La_Zr in a stack of (010)-oriented m-ZrO2 between (001)-oriented TiN electrodes with an O excess of 5.5 nm⁻², interface 1, 2.8 Å from the electrode's outer plane, site bound to 7 O, 9.2×10¹³ /cm² by LAK (remark: one site in one model) => number of Bader electrons that the electrode gains from the defect -0.23, Bader charge of the La atom 2.18 e
interstitial B in a stack of orthorhombic Hf0.5Zr0.5O2 between TiN(111) electrodes with 5.6 more O per nm², 1.6 Å from the terminating plane of the electrode at interface 1, density per area 6.3×10¹³ cm⁻² by HSE (remark: one site in one model; the defect moves or rebonds away from this site; run without spin) => number of Bader electrons that the electrode gains from the defect -0.20, Bader charge of the B atom -1.00 e
nitrogen on oxygen's site in a stack of monoclinic HfO2(010) sandwiched between TiN(001) electrodes, d = 2.1 Å from the electrode's outermost plane, interface 1, 3 Hf + 1 Ti coordination, 9.4×10¹³ cm^-2 by HSE (remark: one site in one model; includes another atom's leaving its site) => number of Bader electrons that the electrode gains from the defect -0.37, Bader charge of the N atom -1.61 e
Si on Zr's site in a stack of orthorhombic Hf0.5Zr0.5O2 between W(001) electrodes with 6.0 more O per nm², in orthorhombic Hf0.5Zr0.5O2, 3.5 Å from the outermost electrode plane at interface 1, site coordinated by 7 O, areal density 7.5×10¹³ cm⁻² by GGA-PBEsol (remark: one site in one model; the defect moves or rebonds away from this site) => number of Bader electrons that the electrode gains from the defect -0.05, Bader charge of the Si atom 3.20 e
substitutional F at the O site in an amorphous SiO2 stack between TiN(001) electrodes with 1.7 extra O/nm², d = 2.0 Å from the electrode's outermost plane, interface 1, 2 Si + 1 Ti coordination, 8.6×10¹³ cm^-2 by GGA-PBEsol (remark: one site in one model) => number of Bader electrons that the electrode gains from the defect -0.46, Bader charge of the F atom -0.87 e
Al occupying one Hf site in a monoclinic HfO2(010) stack with W(110) top and bottom electrodes and extra O at an areal density of 5.6 nm⁻², 3.0 angstrom from the electrode's outer atomic plane at interface no. 1, inside monoclinic HfO2, bonding partners 6 O, 9.4×10¹³ per square centimetre by HSE (remark: one site in one model) => number of Bader electrons that the electrode gains from the defect -0.43, Bader charge of the Al atom 2.59 e
V_O in TiN(001)/a-Ta2O5/TiN(001) with 5.2 additional O/nm², distance to the outermost electrode plane 4.2 Å, interface 2, in am-Ta2O5, coordination 2 Ta, sheet density 8.6×10¹³ cm⁻² by HSE (remark: one site in one model; only metastable here) => number of Bader electrons that the electrode gains from the defect 0.00, shortest distance across the vacancy, Ta-Ta 3.03 Å
interstitial Cl in a stack of a-Al2O3 between Mo(110) electrodes, O-enriched by 6.2 per nm², 2.2 Å from the terminating plane of the electrode at interface 1, density per area 8.9×10¹³ cm⁻² by r²SCAN (remark: one site in one model; includes another atom's leaving its site) => number of Bader electrons that the electrode gains from the defect -0.40, length of the Cl atom's shortest bond, to Al 2.22 Å, Bader charge of the Cl atom -0.85 e